Calculated properties

compound	symmetry	theory	result
orthorhombic AgAuZn5	Imma	r²SCAN	ΔEf -0.1 eV per atom
B2 iron rhodium	-	r²SCAN	bare Drude plasma energy 5.63 eV; position of the lowest plasmon resonance 8.62 eV; absorptance averaged over the solar spectrum in the opaque limit 41 %; daylight transmittance of a 10 nm film 15 %; ⟨ε2^inter⟩ (800–2500 nm) 19
MgAgIn2	R-3m	r²SCAN	EFG Vzz (In) -11.7 ×10²¹ V/m²; ηQ(In) 0.00; magnitude of CQ(In) 218 MHz; highest In NQR frequency 36.4 MHz
tetragonal Fe4Pd15Pt	P4/mmm	r²SCAN	DOS at the Fermi level (SOC included) 0.67 per eV per atom